According to HSE06, NaCaMgCrSi4O12 (C2) has a theoretical least direct gap of 5.14 eV.
According to HSE06, LaW₈O₂₄ (I4/mmm) has a theoretical band gap of 0.00 eV.